According to r2SCAN+D3(BJ), SbInSe₂Te (Cm, No. 8) (remark: without LO-TO splitting) has a highest zone-center phonon frequency of 202 cm-1.
At the PET-OMat-S (machine-learned potential) level, In₂GaAl₃P₆ (P3m1, No. 156) (remark: without LO-TO splitting) shows a highest zone-center phonon frequency of 443 cm-1.